Simulation summary

PuIn3 (Pm-3m) | Meep, on r2SCAN | wire-grid PER at 365 nm: 23.4 dB | optical transmission through the wire-grid polarizer (WGP) at 365 nm: 67 %
Pd4Ge (P-1) | Meep, on r2SCAN | wire-grid PER at 365 nm: 22.5 dB | optical transmission through the wire-grid polarizer (WGP) at 365 nm: 65 %
Hf3AlN (Cmcm) | Meep, on r2SCAN | wire-grid PER at 365 nm: 26.1 dB | optical transmission through the wire-grid polarizer (WGP) at 365 nm: 65 %
pyrochlore Y2Mn2O7 | Meep, on r2SCAN with the gap of HSE06 | wire-grid PER at 365 nm: 13.6 dB | optical transmission through the wire-grid polarizer (WGP) at 365 nm: 77 %
cubic ZrV2O7 (Pa-3) | Meep, on r2SCAN+U with the gap of HSE06 | wire-grid PER at 365 nm: 0.0 dB | optical transmission through the wire-grid polarizer (WGP) at 365 nm: 96 %
Cu7Al (Fm-3m) | Meep, on r2SCAN | wire-grid PER at 365 nm: 21.4 dB | optical transmission through the wire-grid polarizer (WGP) at 365 nm: 64 %
Nd6TmS8 (Fm-3m) | Meep, on r2SCAN | wire-grid PER at 365 nm: 1.8 dB | optical transmission through the wire-grid polarizer (WGP) at 365 nm: 91 %
ScOsGe (P-62m) | Meep, on r2SCAN | wire-grid PER at 365 nm: 45.6 dB | optical transmission through the wire-grid polarizer (WGP) at 365 nm: 61 %
Sc2Pd2Tl (Cmmm) | Meep, on r2SCAN | wire-grid PER at 365 nm: 29.5 dB | optical transmission through the wire-grid polarizer (WGP) at 365 nm: 65 %
Zr6Mn7 (C2/m) | Meep, on r2SCAN+rVV10 | wire-grid PER at 365 nm: 28.7 dB | optical transmission through the wire-grid polarizer (WGP) at 365 nm: 66 %
La5InTe4 (I4/m) | Meep, on r2SCAN+rVV10 | wire-grid PER at 365 nm: 14.4 dB | optical transmission through the wire-grid polarizer (WGP) at 365 nm: 73 %
Sc5SnTe5 (C2/m) | Meep, on r2SCAN+rVV10 | wire-grid PER at 365 nm: 22.9 dB | optical transmission through the wire-grid polarizer (WGP) at 365 nm: 66 %